{"compound": "Mn1 Pd6 Pt1", "space_group": "Fm-3m, no. 225", "method": "DFT (r2SCAN)", "bulk modulus K [GPa]": 187}
{"compound": "Ba3ZnFe2O9", "space_group": "P-3m1", "method": "r²SCAN+U", "bulk modulus K [GPa]": 128}
{"compound": "Ga5 Mn1 Sc6", "space_group": "Immm, no. 71", "method": "DFT (r2SCAN)", "bulk modulus K [GPa]": 80}
{"compound": "Al1 Ni2 P1", "space_group": "P2_1/c, no. 14", "method": "DFT (r2SCAN)", "bulk modulus K [GPa]": 163}
{"compound": "Al2 Nb1 Zn1", "space_group": "P4/mmm, no. 123", "method": "DFT (r2SCAN)", "bulk modulus K [GPa]": 135}
{"compound": "Ni4 Sc1 Sn1", "space_group": "F-43m, no. 216", "method": "DFT (r2SCAN)", "bulk modulus K [GPa]": 167}
{"compound": "Cu5 Si1 Zn2", "space_group": "I4/mmm, no. 139", "method": "DFT (r2SCAN)", "bulk modulus K [GPa]": 147}
{"compound": "F6 Pb1 Pt1", "space_group": "R-3m, no. 166", "method": "DFT (r2SCAN)", "bulk modulus K [GPa]": 68}
{"compound": "Cu4 Mg3 Y2", "space_group": "C2/m, no. 12", "method": "DFT (r2SCAN)", "bulk modulus K [GPa]": 67}
{"compound": "La4YSe5", "space_group": "I4/mmm", "method": "r²SCAN+rVV10", "bulk modulus K [GPa]": 78}
{"compound": "AuTa2Se6", "space_group": "C2/m", "method": "r²SCAN+rVV10", "bulk modulus K [GPa]": 40}
{"compound": "B2 Ga1 Nb2 Ru5", "space_group": "P4/mbm, no. 127", "method": "DFT (r2SCAN)", "bulk modulus K [GPa]": 278}
{"compound": "Al3 Ga4 In1 Sr2", "space_group": "P-4m2, no. 115", "method": "DFT (r2SCAN)", "bulk modulus K [GPa]": 56}
{"compound": "Ni2Pd5", "space_group": "I4/mmm", "method": "DFT (r2SCAN)", "bulk modulus K [GPa]": 190}
{"compound": "Hf2 P1 Pt1", "space_group": "P2_1/m, no. 11", "method": "DFT (r2SCAN)", "bulk modulus K [GPa]": 180}
{"compound": "CaLaAuSi3", "space_group": "Fmmm", "method": "DFT (r2SCAN)", "bulk modulus K [GPa]": 87}
{"compound": "La4 Si7", "space_group": "C222_1, no. 20", "method": "DFT (r2SCAN)", "bulk modulus K [GPa]": 77}
{"compound": "Ga1 Ir2 Sr2 Zn3", "space_group": "Cm, no. 8", "method": "DFT (r2SCAN)", "bulk modulus K [GPa]": 57}
{"compound": "Co1 Pd1 Ti1", "space_group": "C2/m, no. 12", "method": "DFT (r2SCAN)", "bulk modulus K [GPa]": 169}
{"compound": "LaRhGe2Si", "space_group": "I4mm", "method": "DFT (r2SCAN)", "bulk modulus K [GPa]": 110}
{"compound": "Zr3PdPtAuZn3", "space_group": "P-6", "method": "DFT (r2SCAN)", "bulk modulus K [GPa]": 143}
{"compound": "Y6CSe2S3", "space_group": "C2/m", "method": "DFT (r2SCAN)", "bulk modulus K [GPa]": 86}
{"compound": "Au2 Ga1 Te3", "space_group": "Cc, no. 9", "method": "r²SCAN+rVV10", "bulk modulus K [GPa]": 60}
{"compound": "Bi1 K3 Te3", "space_group": "P2_13, no. 198", "method": "r²SCAN+rVV10", "bulk modulus K [GPa]": 13}